Calculated properties

| formula | case | method | remark | result |
|---|---|---|---|---|
| low-density amorphous InGaZnO$_{4}$ (4.75 g/cm³) | In atom (bonded to 5 O; 2.77 Å from the defect) at interstitial H (charge -1; as a hydroxyl; nearest metals Zn at 2.6 Å, In at 2.8 Å, In at 2.8 Å, Zn at 2.9 Å and Zn at 3.1 Å) | LAK on r²SCAN geometries | such values missed their lab check, which had only other elements; a learned potential made the glass; it may ionize in a larger cell; metals trap two of the electrons, and in HSE06 such forms are almost never as stable as charge +1 | ¹¹⁵In quadrupole coupling C_Q (eQV_zz/h) 187 MHz |
| amorphous In-Zn oxide (In:Zn = 1:1) | In atom (neighbours O at 2.14, 2.17, 2.25, 2.32 and 2.41 Å; H at 1.81 Å; nearest metal Zn at 3.06 Å; 1.81 Å from the defect) at an O vacancy holding two H (charge 0; as two H on metals; the missing O was bonded to 4 In; nearest metals In at 2.1 Å, In at 2.2 Å, In at 2.2 Å, In at 2.3 Å and Zn at 3.5 Å) | HSE06 on r²SCAN geometries | such values missed their lab check, which had only other elements; a learned potential made the glass | ¹¹⁵In quadrupole coupling C_Q (eQV_zz/h) -317 MHz; electric-field-gradient (EFG) asymmetry η 0.46 |
| amorphous In-Ga-Zn-O (In:Ga:Zn = 3:1:1) | In atom (bonded to 5 O at 2.10 to 2.27 Å), defect-free, quenched sample 3 | HSE06 on r²SCAN geometries | such values missed their lab check, which had only other elements; a learned potential made the glass | ¹¹⁵In quadrupole coupling C_Q (eQV_zz/h) 195 MHz |
| amorphous indium gallium oxide with an atomic In:Ga ratio of 3:1 | In atom (bonded to 4 O and 1 H; to 5 O without the defect; 1.97 Å from the defect) at interstitial H (charge -1; as H on metal; nearest metals In at 1.8 Å, In at 2.0 Å, Ga at 2.4 Å, In at 2.9 Å and In at 3.5 Å) | HSE06 on r²SCAN geometries | such values missed their lab check, which had only other elements; a learned potential made the glass; usually not the lowest form at this charge; includes a lasting rearrangement of the glass | ¹¹⁵In quadrupole coupling C_Q (eQV_zz/h) 382 MHz |